NiMoSi (F4̄3m, cubic); AM05; theoretical band gap 0.00 eV
VZr₂N₃ (P3̄m1, trigonal), Ti_Zr defect (site 1 of 2), 25% Ti doping; PBEsol; density of states within about 0.4 eV of the Fermi level 0.570 states/eV per atom; net spin moment of the cell 0.000 μB; largest spin moment on one atom 0.000 μB
WVS3Se (P3m1), Te substituting for Se, 1 in 4; PBE+D3(BJ); lattice constant a 3.186 Å; lattice constant c 12.25 Å; mean distance from the doped site to its 3 nearest neighbours 2.674 Å; change in volume per atom 1.715 %
(101̄0) In₆SbAs₂P₃ surface (P31m, trigonal), film thickness 6.5 Å; r2SCAN; surface energy 0.57 J/m²